* RuMn22B6 (Cm, No. 8): r2SCAN shear modulus 101 GPa, Young's modulus 238 GPa
* InSe (I4/mcm, No. 140): r²SCAN+rVV10 shear modulus 21 GPa, Young's modulus 51 GPa
* RuFeNiMgO6 (R3, No. 146): r2SCAN shear modulus 87 GPa, Young's modulus 225 GPa
* Bi4Pd5CoSe4 (C2, No. 5): r2SCAN shear modulus 13 GPa, Young's modulus 37 GPa